r²SCAN predicts that Sn₂Al₃Zn₃Li₁₂ (R3m) has a width of the transparency window above the lowest plasmon of 0.00 eV, a photon-energy span of the hyperbolic band of 0.00 eV, a CIE 1976 a,b chroma of 36, a L* colour parameter of 56, a CIE a* of 25 and a b* value of -25.
r²SCAN+rVV10 predicts that PdTeBr (P4₂/mmc) has a width of the transparency window above the lowest plasmon of 0.00 eV, a photon-energy span of the hyperbolic band of 1.27 eV, a CIE 1976 a,b chroma of 7, a L* colour parameter of 78, a CIE a* of 1 and a b* value of 7.
r²SCAN predicts that CsCl-type AlPd has a width of the transparency window above the lowest plasmon of 0.00 eV, a photon-energy span of the hyperbolic band of 0.00 eV, a CIE 1976 a,b chroma of 47, a L* colour parameter of 78, a CIE a* of 32 and a b* value of 34.
r²SCAN predicts that O3-sodium titanium disulfide (R3̄m) has a width of the transparency window above the lowest plasmon of 0.81 eV, a photon-energy span of the hyperbolic band of 0.62 eV, a CIE 1976 a,b chroma of 8, a L* colour parameter of 52, a CIE a* of -3 and a b* value of -8.
r²SCAN gives CuBaSi (P6₃/mmc) a width of the transparency window above the lowest plasmon of 0.00 eV, a photon-energy span of the hyperbolic band of 0.10 eV, a CIE 1976 a,b chroma of 36, a L* colour parameter of 81, a CIE a* of -9 and a b* value of 35.
r²SCAN+rVV10 gives YBF (R3̄m) a width of the transparency window above the lowest plasmon of 0.26 eV, a photon-energy span of the hyperbolic band of 0.14 eV, a CIE 1976 a,b chroma of 7, a L* colour parameter of 61, a CIE a* of -2 and a b* value of -7.
r²SCAN+rVV10 predicts that LiHgI (Cmcm) has a width of the transparency window above the lowest plasmon of 0.15 eV, a photon-energy span of the hyperbolic band of 0.65 eV, a CIE 1976 a,b chroma of 6, a L* colour parameter of 71, a CIE a* of -3 and a b* value of 5.
r²SCAN+rVV10 predicts that Li2BaBi2 (I4/mmm) has a width of the transparency window above the lowest plasmon of 0.00 eV, a photon-energy span of the hyperbolic band of 1.25 eV, a CIE 1976 a,b chroma of 26, a L* colour parameter of 53, a CIE a* of 15 and a b* value of -20.
r²SCAN predicts that MgPdP (F-43m) has a width of the transparency window above the lowest plasmon of 0.10 eV, a photon-energy span of the hyperbolic band of 0.00 eV, a CIE 1976 a,b chroma of 58, a L* colour parameter of 57, a CIE a* of 54 and a b* value of 19.
r²SCAN predicts that PtPd₂Ca₃P₃ (P6̄2m) has a width of the transparency window above the lowest plasmon of 0.00 eV, a photon-energy span of the hyperbolic band of 0.36 eV, a CIE 1976 a,b chroma of 7, a L* colour parameter of 74, a CIE a* of 1 and a b* value of 7.
r²SCAN+rVV10 gives rock-salt yttrium monoselenide a width of the transparency window above the lowest plasmon of 0.00 eV, a photon-energy span of the hyperbolic band of 0.00 eV, a CIE 1976 a,b chroma of 47, a L* colour parameter of 83, a CIE a* of 2 and a b* value of 47.
r²SCAN gives Ba2BiSnO6 (Fm-3m) a width of the transparency window above the lowest plasmon of 1.66 eV, a photon-energy span of the hyperbolic band of 0.00 eV, a CIE 1976 a,b chroma of 6, a L* colour parameter of 40, a CIE a* of 0.00 and a b* value of -6.
r²SCAN+rVV10 predicts that Ta₂CaNaO₆ (Amm2) has a width of the transparency window above the lowest plasmon of 2.30 eV, a photon-energy span of the hyperbolic band of 1.59 eV, a CIE 1976 a,b chroma of 20, a L* colour parameter of 42, a CIE a* of 20 and a b* value of 1.
r²SCAN predicts that BaTaO3 (Pm-3m) has a width of the transparency window above the lowest plasmon of 0.06 eV, a photon-energy span of the hyperbolic band of 0.00 eV, a CIE 1976 a,b chroma of 49, a L* colour parameter of 53, a CIE a* of 4 and a b* value of 49.
r²SCAN+rVV10 gives Pd₂Sr₂GeP (P6̄m2) a width of the transparency window above the lowest plasmon of 0.00 eV, a photon-energy span of the hyperbolic band of 1.81 eV, a CIE 1976 a,b chroma of 10, a L* colour parameter of 79, a CIE a* of -2 and a b* value of 10.
r²SCAN predicts that SnIrMgLi (F4̄3m) has a width of the transparency window above the lowest plasmon of 0.00 eV, a photon-energy span of the hyperbolic band of 0.00 eV, a CIE 1976 a,b chroma of 2, a L* colour parameter of 72, a CIE a* of -1 and a b* value of 1.
r²SCAN predicts that ordered AuGa₀.₅Al₁.₅ (Pn3̄m) has a width of the transparency window above the lowest plasmon of 0.00 eV, a photon-energy span of the hyperbolic band of 0.00 eV, a CIE 1976 a,b chroma of 27, a L* colour parameter of 65, a CIE a* of 20 and a b* value of -19.
r²SCAN predicts that LiAuSb (F-43m) has a width of the transparency window above the lowest plasmon of 0.00 eV, a photon-energy span of the hyperbolic band of 0.00 eV, a CIE 1976 a,b chroma of 56, a L* colour parameter of 76, a CIE a* of 12 and a b* value of 54.